Simulation summary

reaction Ni(tmeda)Cl2* + Al* → Ni(tmeda)Cl* + AlCl* on Ni(111), tmeda: tetramethylethylenediamine / optB88-vdW//rev-vdW-DF2 (remark: the same calculation in rev-vdW-DF2 missed its lab check; no saddle was found on the path; further bonds break past the saddle) / energy of the proposed path's top above the separately adsorbed reactants: 0.05 eV